First-principles data

r2SCAN+rVV10 gives CsAuTe3 in C2/c an electron density of states mass of 1.1 m_e, an effective density of conduction states at 300 K of 3.1e+19 per cm³, a distance to the next conduction band of 0.19 eV, a hole mass of 0.53 m_e, a hole density of states mass of 1.1 m_e and an effective density of valence states at 300 K of 2.8e+19 per cm³.
r2SCAN+rVV10 predicts that La₃AlVSe₇ in P6₃ has a quadrupole coupling size (Al) of 0.206 MHz, a highest NQR line (Al) of 0.062 MHz, a field gradient Vzz (V) of -0.39 ×10²¹ V/m², a field gradient's asymmetry (V) of 0.00, a quadrupole coupling size (V) of 0.487 MHz and a highest NQR line (V) of 0.104 MHz.